Q: What does r2SCAN+rVV10 give for Pt4Zn3Al [I4/mmm, no. 139]?
A: The mass density is 14.82 g/cm³, the E_compound − E_competing phases is 1 meV per atom, the E_coh is 4.88 eV atom⁻¹ and the DOS(EF) is 0.18 per eV per atom.

Task: estimate the r²SCAN result for OsPt3Si4 [Pm, no. 6].
Answer: mass density 12.45 g/cm³, E_compound − E_competing phases -8 meV per atom, E_coh 6.11 eV atom⁻¹ and DOS(EF) 0.17 per eV per atom

Q: What does r²SCAN give for W2As3 [C2/m, no. 12]?
A: The mass density is 11.26 g/cm³, the E_compound − E_competing phases is -40 meV per atom, the E_coh is 5.01 eV atom⁻¹ and the DOS(EF) is 0.33 per eV per atom.

Q: What does rev-vdW-DF2 give for Bi2TeS2 [R3m, no. 160]?
A: The mass density is 7.04 g/cm³ and the E_compound − E_competing phases is 12 meV per atom.